Computed values

Crystal & Case & Theory & Remark & Result \\
\hline
amorphous 10:1:1 indium-gallium-zinc oxide & interstitial H (charge -1) & r²SCAN & not checked against measurements; a learned potential made the glass; without the cell's charged background, about 0.2 eV higher per unit of positive charge; with the core hole its sign may differ; some sites aren't minima in HSE06; some sites include a lasting rearrangement of the glass; most sites probably have a lower form & initial-state O 1s binding-energy shift (averaged over the O within 4 Å of the defect, relative to the same atoms without it, mean over 28 sites) -0.09 eV; initial-state O 1s binding-energy shift (averaged over the O within 4 Å of the defect, relative to the same atoms without it, lowest of 28 sites) -0.26 eV; initial-state O 1s binding-energy shift (averaged over the O within 4 Å of the defect, relative to the same atoms without it, highest of 28 sites) 0.09 eV \\
amorphous 2:1:3 indium-gallium-zinc oxide & O atom (bonded to 2 In and 1 Ga; 2.83 Å from the defect) at an O vacancy holding one H (charge -1; as H on metal; the missing O was bonded to 2 In and 2 Zn; nearest metals In at 1.4 Å, In at 2.3 Å, Zn at 2.4 Å, Zn at 3.1 Å and Zn at 3.1 Å) & r²SCAN & not checked against measurements; a learned potential made the glass; it may ionize in a larger cell; metals trap two of the electrons, and in HSE06 such forms are almost never as stable as charge +1; without the cell's charged background, about 0.2 eV higher per unit of positive charge; with the core hole its sign may differ & initial-state O 1s binding-energy shift (relative to its element's mean in the defect-free film) -0.24 eV; initial-state O 1s binding-energy shift (relative to the same atom without the defect) -0.04 eV \\
amorphous 3:1:1 indium-gallium-zinc oxide & O atom (bonded to 2 In and 2 Zn; 3.31 Å from the defect) at an O vacancy (charge +2; the missing O was bonded to 3 In and 1 Zn; nearest metals In at 2.5 Å, In at 2.6 Å, Zn at 2.7 Å, In at 2.9 Å and In at 3.4 Å) & r²SCAN & not checked against measurements; a learned potential made the glass; without the cell's charged background, about 0.2 eV higher per unit of positive charge; with the core hole its sign may differ & initial-state O 1s binding-energy shift (relative to its element's mean in the defect-free film) -0.06 eV; initial-state O 1s binding-energy shift (relative to the same atom without the defect) 0.23 eV \\
amorphous In-Zn oxide (In:Zn = 5:1) & O atom (bonded to 3 In and 1 Zn; 3.15 Å from the defect) at interstitial H (charge -1; as H on metal; nearest metals In at 1.9 Å, In at 2.0 Å, Zn at 2.7 Å, In at 3.2 Å and In at 3.4 Å) & r²SCAN & not checked against measurements; a learned potential made the glass; usually not the lowest form at this charge; without the cell's charged background, about 0.2 eV higher per unit of positive charge; with the core hole its sign may differ & initial-state O 1s binding-energy shift (relative to its element's mean in the defect-free film) 0.10 eV; initial-state O 1s binding-energy shift (relative to the same atom without the defect) 0.25 eV \\
amorphous 2:3:1 indium-gallium-zinc oxide & O atom (bonded to 2 Ga and 1 Zn; 3.45 Å from the defect) at interstitial H (charge +1; as a hydroxyl; nearest metals Ga at 2.6 Å, In at 2.7 Å, In at 2.7 Å, Zn at 3.2 Å and Ga at 3.2 Å) & r²SCAN & not checked against measurements; a learned potential made the glass; includes a lasting rearrangement of the glass; without the cell's charged background, about 0.2 eV higher per unit of positive charge; with the core hole its sign may differ & initial-state O 1s binding-energy shift (relative to its element's mean in the defect-free film) 0.59 eV; initial-state O 1s binding-energy shift (relative to the same atom without the defect) 0.06 eV \\
amorphous 1:2:1 indium-gallium-zinc oxide & O atom (bonded to 2 Ga and 1 Zn; 2.53 Å from the defect) at an O vacancy (charge 0; the missing O was bonded to 1 In and 2 Ga; nearest metals Ga at 1.5 Å, Ga at 1.8 Å, In at 2.9 Å, In at 2.9 Å and Zn at 3.2 Å) & r²SCAN & not checked against measurements; a learned potential made the glass; with the core hole its sign may differ & initial-state O 1s binding-energy shift (relative to its element's mean in the defect-free film) 0.04 eV; initial-state O 1s binding-energy shift (relative to the same atom without the defect) 0.04 eV \\
amorphous 3:2:1 indium-gallium-zinc oxide & O atom (bonded to 2 In and 2 Zn; 3.90 Å from the defect) at interstitial H (charge +1; as a hydroxyl; nearest metals Ga at 2.4 Å, Zn at 2.7 Å, In at 2.7 Å, Ga at 2.8 Å and In at 3.2 Å) & r²SCAN & not checked against measurements; a learned potential made the glass; without the cell's charged background, about 0.2 eV higher per unit of positive charge; with the core hole its sign may differ & initial-state O 1s binding-energy shift (relative to its element's mean in the defect-free film) 0.18 eV; initial-state O 1s binding-energy shift (relative to the same atom without the defect) 0.14 eV \\
amorphous oxide of In and Ga in the atomic ratio 3:1 & O atom (bonded to 4 In; 3.46 Å from the defect) at an O vacancy (charge +2; the missing O was bonded to 2 In and 2 Ga; nearest metals Ga at 2.0 Å, Ga at 2.1 Å, In at 2.6 Å, In at 2.7 Å and In at 3.6 Å) & r²SCAN & not checked against measurements; a learned potential made the glass; without the cell's charged background, about 0.2 eV higher per unit of positive charge; with the core hole its sign may differ & initial-state O 1s binding-energy shift (relative to its element's mean in the defect-free film) -0.21 eV; initial-state O 1s binding-energy shift (relative to the same atom without the defect) -0.04 eV \\
amorphous 4:1:1 indium-gallium-zinc oxide & O atom (bonded to 4 In; 3.37 Å from the defect) at an O vacancy with one H 2.9 Å away (charge -1; as H on metal; the missing O was bonded to 3 In and 1 Zn; the metals nearest to the vacant site are In at 1.9 Å, In at 2.1 Å, Zn at 2.2 Å, In at 2.2 Å and In at 3.6 Å) & r²SCAN & not checked against measurements; a learned potential made the glass; it may ionize in a larger cell; metals trap two of the electrons, and in HSE06 such forms are almost never as stable as charge +1; without the cell's charged background, about 0.2 eV higher per unit of positive charge; with the core hole its sign may differ & initial-state O 1s binding-energy shift (relative to its element's mean in the defect-free film) 0.25 eV; initial-state O 1s binding-energy shift (relative to the same atom without the defect) -0.19 eV \\
amorphous oxide of In and Zn in the atomic ratio 1:1 & O atom (of a hydroxyl; neighbours In at 2.11 Å (which has 5 O), In at 2.28 Å (5 O), In at 2.36 Å (5 O); H at 1.009 Å; 1.01 Å from the defect) at an O vacancy holding two H (charge +2; as one H on metal and a hydroxyl; the missing O was bonded to 3 In; nearest metals In at 1.9 Å, In at 2.3 Å, In at 2.7 Å, Zn at 3.3 Å and Zn at 3.4 Å) & r²SCAN & not checked against measurements; a learned potential made the glass; includes a lasting rearrangement of the glass; without the cell's charged background, about 0.2 eV higher per unit of positive charge; with the core hole its sign may differ & initial-state O 1s binding-energy shift (relative to its element's mean in the defect-free film) 1.09 eV; initial-state O 1s binding-energy shift (relative to the same atom without the defect) 1.11 eV \\
amorphous oxide of In and Zn in the atomic ratio 1:2 & O atom (bonded to 1 In and 3 Zn; 2.64 Å from the defect) at interstitial H (charge -1; as H on metal; nearest metals In at 1.8 Å, Zn at 1.9 Å, Zn at 2.1 Å, In at 2.9 Å and In at 2.9 Å) & r²SCAN & not checked against measurements; a learned potential made the glass; usually not the lowest form at this charge; without the cell's charged background, about 0.2 eV higher per unit of positive charge; with the core hole its sign may differ & initial-state O 1s binding-energy shift (relative to its element's mean in the defect-free film) -0.29 eV; initial-state O 1s binding-energy shift (relative to the same atom without the defect) -0.31 eV \\
amorphous 1:1:4 indium-gallium-zinc oxide & O atom (bonded to 1 In, 1 Ga and 1 Zn; 2.96 Å from the defect) at interstitial H (charge +1; as a hydroxyl; nearest metals Zn at 2.4 Å, Ga at 2.4 Å, Zn at 2.6 Å, In at 2.7 Å and Ga at 3.3 Å) & r²SCAN & not checked against measurements; a learned potential made the glass; includes a lasting rearrangement of the glass; without the cell's charged background, about 0.2 eV higher per unit of positive charge; with the core hole its sign may differ & initial-state O 1s binding-energy shift (relative to its element's mean in the defect-free film) -0.04 eV; initial-state O 1s binding-energy shift (relative to the same atom without the defect) 0.17 eV \\
amorphous oxide of Ga and Zn in the atomic ratio 5:1 & O atom (bonded to 3 Ga; 3.23 Å from the defect) at an O vacancy holding one H (charge -1; as H on metal; the missing O was bonded to 2 Ga and 2 Zn; nearest metals Zn at 1.6 Å, Ga at 1.8 Å, Ga at 2.1 Å, Zn at 2.2 Å and Ga at 3.2 Å) & r²SCAN & not checked against measurements; a learned potential made the glass; metals trap two of the electrons; without the cell's charged background, about 0.2 eV higher per unit of positive charge; with the core hole its sign may differ & initial-state O 1s binding-energy shift (relative to its element's mean in the defect-free film) -0.28 eV; initial-state O 1s binding-energy shift (relative to the same atom without the defect) -0.19 eV \\
amorphous oxide of Ga and Zn in the atomic ratio 1:1 & O atom (bonded to 1 Ga and 3 Zn; 3.04 Å from the defect) at an O vacancy (charge 0; the missing O was bonded to 1 Ga and 2 Zn; nearest metals Zn at 1.4 Å, Ga at 1.7 Å, Zn at 1.9 Å, Ga at 3.1 Å and Ga at 3.4 Å) & r²SCAN & not checked against measurements; a learned potential made the glass; with the core hole its sign may differ & initial-state O 1s binding-energy shift (relative to its element's mean in the defect-free film) 0.26 eV; initial-state O 1s binding-energy shift (relative to the same atom without the defect) 0.18 eV \\
amorphous 5:1:3 indium-gallium-zinc oxide & O atom (bonded to 2 In and 2 Zn; 3.28 Å from the defect) at an O vacancy (charge +2; the missing O was bonded to 1 In, 1 Ga and 1 Zn; nearest metals Ga at 1.8 Å, Zn at 2.1 Å, In at 2.4 Å, Zn at 3.3 Å and In at 3.4 Å) & r²SCAN & not checked against measurements; a learned potential made the glass; without the cell's charged background, about 0.2 eV higher per unit of positive charge; with the core hole its sign may differ & initial-state O 1s binding-energy shift (relative to its element's mean in the defect-free film) -0.18 eV; initial-state O 1s binding-energy shift (relative to the same atom without the defect) 0.14 eV \\
amorphous 1:4:1 indium-gallium-zinc oxide & O atom (bonded to 3 Ga; 3.78 Å from the defect) at interstitial H (charge +1; as a hydroxyl; nearest metals Ga at 2.3 Å, Zn at 2.4 Å, Zn at 2.4 Å, Ga at 2.7 Å and Ga at 3.0 Å) & r²SCAN & not checked against measurements; a learned potential made the glass; without the cell's charged background, about 0.2 eV higher per unit of positive charge; with the core hole its sign may differ & initial-state O 1s binding-energy shift (relative to its element's mean in the defect-free film) 0.85 eV; initial-state O 1s binding-energy shift (relative to the same atom without the defect) 0.52 eV \\
amorphous In-Ga oxide (In:Ga = 1:1) & O atom (bonded to 1 In and 2 Ga; 3.81 Å from the defect) at interstitial H (charge -1; as a hydroxyl; nearest metals Ga at 2.3 Å, Ga at 2.5 Å, In at 2.5 Å, In at 3.2 Å and In at 3.2 Å) & r²SCAN & not checked against measurements; a learned potential made the glass; metals trap two of the electrons, and in HSE06 such forms are almost never as stable as charge +1; includes a lasting rearrangement of the glass; without the cell's charged background, about 0.2 eV higher per unit of positive charge; with the core hole its sign may differ & initial-state O 1s binding-energy shift (relative to its element's mean in the defect-free film) -0.02 eV; initial-state O 1s binding-energy shift (relative to the same atom without the defect) 0.04 eV \\
amorphous oxide of In and Ga in the atomic ratio 1:5 & O atom (bonded to 1 In and 2 Ga; 3.04 Å from the defect) at interstitial H (charge +1; as a hydroxyl; nearest metals Ga at 2.4 Å, Ga at 2.5 Å, Ga at 2.7 Å, Ga at 2.7 Å and In at 3.5 Å) & r²SCAN & not checked against measurements; a learned potential made the glass; includes a lasting rearrangement of the glass; without the cell's charged background, about 0.2 eV higher per unit of positive charge; with the core hole its sign may differ & initial-state O 1s binding-energy shift (relative to its element's mean in the defect-free film) -0.02 eV; initial-state O 1s binding-energy shift (relative to the same atom without the defect) 0.45 eV \\
amorphous In-Ga oxide (In:Ga = 2:1) & O atom (bonded to 3 In and 1 Ga; 2.75 Å from the defect) at an O vacancy (charge +2; the missing O was bonded to 2 In and 1 Ga; nearest metals Ga at 2.0 Å, In at 2.3 Å, In at 2.5 Å, Ga at 2.7 Å and In at 3.0 Å) & r²SCAN & not checked against measurements; a learned potential made the glass; without the cell's charged background, about 0.2 eV higher per unit of positive charge; with the core hole its sign may differ & initial-state O 1s binding-energy shift (relative to its element's mean in the defect-free film) 0.46 eV; initial-state O 1s binding-energy shift (relative to the same atom without the defect) 0.28 eV \\
reduced-density amorphous InGaZnO4 (ρ = 5.53 g cm⁻³) & O atom (bonded to 1 Ga and 2 Zn; 2.64 Å from the defect) at an O vacancy with one H 2.2 Å away (charge -1; as H on metal; the missing O was bonded to 2 In and 1 Ga; the metals nearest to the vacant site are In at 1.4 Å, In at 1.9 Å, Ga at 2.9 Å, Zn at 3.0 Å and Ga at 3.1 Å) & r²SCAN & not checked against measurements; a learned potential made the glass; it may ionize in a larger cell; metals trap two of the electrons, and in HSE06 such forms are almost never as stable as charge +1; without the cell's charged background, about 0.2 eV higher per unit of positive charge; with the core hole its sign may differ & initial-state O 1s binding-energy shift (relative to its element's mean in the defect-free film) -0.43 eV; initial-state O 1s binding-energy shift (relative to the same atom without the defect) -0.37 eV \\
amorphous In-Zn oxide (In:Zn = 1:5) & O atom (neighbours Zn at 1.98 Å (which has 4 O), Zn at 1.98 Å (4 O), In at 2.18 Å (6 O), In at 2.18 Å (6 O)), defect-free, quenched sample 3 & r²SCAN & not checked against measurements; a learned potential made the glass & initial-state O 1s binding-energy shift (relative to its element's mean in the defect-free film) 0.09 eV \\
amorphous 1:1:2 indium-gallium-zinc oxide & O atom (bonded to 1 Ga and 2 Zn; to 2 Ga and 1 Zn without the defect; 3.49 Å from the defect) at interstitial H (charge +1; as a hydroxyl; nearest metals Ga at 2.5 Å, Zn at 2.6 Å, Ga at 2.7 Å, In at 2.7 Å and In at 2.8 Å) & r²SCAN & not checked against measurements; a learned potential made the glass; includes a lasting rearrangement of the glass; without the cell's charged background, about 0.2 eV higher per unit of positive charge; with the core hole its sign may differ & initial-state O 1s binding-energy shift (relative to its element's mean in the defect-free film) 0.12 eV; initial-state O 1s binding-energy shift (relative to the same atom without the defect) 0.29 eV \\
amorphous oxide of In and Ga in the atomic ratio 1:2 & O atom (bonded to 1 In and 2 Ga; to 2 Ga without the defect; 3.00 Å from the defect) at an O vacancy holding two H (charge +2; as one H on metal and a hydroxyl; the missing O was bonded to 2 In and 1 Ga; nearest metals Ga at 1.9 Å, In at 2.7 Å, Ga at 3.0 Å, Ga at 3.2 Å and In at 3.4 Å) & r²SCAN & not checked against measurements; a learned potential made the glass; without the cell's charged background, about 0.2 eV higher per unit of positive charge; with the core hole its sign may differ & initial-state O 1s binding-energy shift (relative to its element's mean in the defect-free film) -0.01 eV; initial-state O 1s binding-energy shift (relative to the same atom without the defect) 1.16 eV \\
amorphous 1:3:2 indium-gallium-zinc oxide & O atom (bonded to 1 In and 2 Ga; 2.72 Å from the defect) at an O vacancy holding two H (charge 0; as two H on metals; the missing O was bonded to 2 Ga and 2 Zn; nearest metals Zn at 1.9 Å, Ga at 2.0 Å, Ga at 2.1 Å, Zn at 2.4 Å and Zn at 3.4 Å) & r²SCAN & not checked against measurements; a learned potential made the glass; with the core hole its sign may differ & initial-state O 1s binding-energy shift (relative to its element's mean in the defect-free film) 0.13 eV; initial-state O 1s binding-energy shift (relative to the same atom without the defect) 0.01 eV \\
amorphous In-Ga-Zn oxide (In:Ga:Zn = 1:3:6) & O atom (bonded to 1 In, 1 Ga and 1 Zn; 3.79 Å from the defect) at an O vacancy holding two H (charge +2; as one H on metal and a hydroxyl; the missing O was bonded to 2 Ga and 1 Zn; nearest metals Ga at 1.8 Å, Ga at 1.9 Å, Zn at 2.6 Å, Zn at 3.2 Å and Ga at 3.4 Å) & r²SCAN & not checked against measurements; a learned potential made the glass; without the cell's charged background, about 0.2 eV higher per unit of positive charge; with the core hole its sign may differ & initial-state O 1s binding-energy shift (relative to its element's mean in the defect-free film) -0.24 eV; initial-state O 1s binding-energy shift (relative to the same atom without the defect) 0.07 eV \\
amorphous Ga2O3 & O atom (bonded to 3 Ga; 2.65 Å from the defect) at an O vacancy holding two H (charge 0; as two H on metals; the missing O was bonded to 3 Ga; nearest metals Ga at 1.9 Å, Ga at 2.2 Å, Ga at 2.6 Å, Ga at 2.7 Å and Ga at 2.9 Å) & r²SCAN & not checked against measurements; a learned potential made the glass; with the core hole its sign may differ & initial-state O 1s binding-energy shift (relative to its element's mean in the defect-free film) -0.46 eV; initial-state O 1s binding-energy shift (relative to the same atom without the defect) -0.19 eV \\
amorphous oxide of Ga and Zn in the atomic ratio 1:2 & O atom (bonded to 2 Ga and 2 Zn; 3.69 Å from the defect) at interstitial H (charge +1; as a hydroxyl; nearest metals Zn at 2.3 Å, Zn at 2.5 Å, Ga at 2.6 Å, Zn at 2.8 Å and Zn at 2.9 Å) & r²SCAN & not checked against measurements; a learned potential made the glass; without the cell's charged background, about 0.2 eV higher per unit of positive charge; with the core hole its sign may differ & initial-state O 1s binding-energy shift (relative to its element's mean in the defect-free film) 0.73 eV; initial-state O 1s binding-energy shift (relative to the same atom without the defect) 0.18 eV \\
amorphous 2:1:2 indium-gallium-zinc oxide & O atom (bonded to 1 Ga and 2 Zn; to 1 In, 1 Ga and 2 Zn without the defect; 3.36 Å from the defect) at an O vacancy holding two H (charge +2; as one H on metal and a hydroxyl; the missing O was bonded to 2 In and 1 Zn; nearest metals In at 1.8 Å, Zn at 2.5 Å, Zn at 2.7 Å, In at 2.8 Å and Zn at 3.2 Å) & r²SCAN & not checked against measurements; a learned potential made the glass; the structure isn't a minimum in HSE06; includes a lasting rearrangement of the glass; without the cell's charged background, about 0.2 eV higher per unit of positive charge; with the core hole its sign may differ & initial-state O 1s binding-energy shift (relative to its element's mean in the defect-free film) 0.06 eV; initial-state O 1s binding-energy shift (relative to the same atom without the defect) -0.32 eV \\
amorphous In-Ga-Zn oxide (In:Ga:Zn = 2:1:1) & O atom (bonded to 4 In; 2.60 Å from the defect) at interstitial H (charge +1; as a hydroxyl; nearest metals In at 2.5 Å, In at 2.5 Å, Ga at 2.5 Å, Ga at 2.5 Å and In at 2.9 Å) & r²SCAN & not checked against measurements; a learned potential made the glass; without the cell's charged background, about 0.2 eV higher per unit of positive charge; with the core hole its sign may differ & initial-state O 1s binding-energy shift (relative to its element's mean in the defect-free film) 0.00 eV; initial-state O 1s binding-energy shift (relative to the same atom without the defect) 0.01 eV \\